First-principles data

Experiment gives undoped MgTe (β, wurtzite, P63mc) a band gap of 3.49 eV (direct). Calculations on Ir substituting for Mg in wurtzite MgTe in P63mc (2.78% Ir) with HSE06 yield a calculated largest energy gap near the Fermi level of 1.696 eV, a calculated energy of the lowest unoccupied state relative to the highest occupied state of 1.696 eV, a total magnetic moment per cell of 3 Bohr magnetons and a maximum atom-resolved spin moment of 1.691 Bohr magnetons.

Calculations on a Bi-on-Te substitution in ordered Mg0.25Zn0.75Se0.75Te0.25 in P3m1 (1-in-4 replacement) with r2SCAN+D4 (remark: doubtful: the moment doesn't fit the electron count, so bands are partly filled on this k-mesh) yield a total magnetic moment per cell of 0.556 Bohr magnetons and a maximum atom-resolved spin moment of 0.138 Bohr magnetons.

In experiments on Cu2ZnSnSe4 (kesterite), the band gap is 1.0 eV (direct). With PBE0, we obtain for Cu2ZnSnSe4 in I-42m a calculated largest energy gap near the Fermi level of 1.338 eV and a calculated energy of the lowest unoccupied state relative to the highest occupied state of 1.338 eV.

With rMS-RPBEl, we obtain for a neutral native Al interstitial in Sc-Ti-Al compound Sc12TiAl3 in P4/mmm (32-site supercell) a D(E) averaged from about 0.4 eV below to about 0.4 eV above EF of 1.206 states/eV per atom.